DFT results

[r2SCAN+rVV10] amorphous SiO2 with 4.1 OH/nm², band of the O-H stretch of weakly hydrogen-bonded OH bonded to Si (one mode per cell) at the reacting site after the step O-H* + O-Si(nPr)Cl2* → (O)2Si(nPr)Cl* + HCl (earlier: Si(nPr)Cl3 binds at O-H and loses Cl as HCl), simulation cell of 1.5 nm² (remark: one small patch, and a learned potential made the glass; the product may have lower forms): average length of the stretching bonds = 0.962 angstrom, Cartesian harmonic force constant k coupling the two atoms along their bond = 48.7 eV/Å², d_HB(H···Cl) = 2.41 angstrom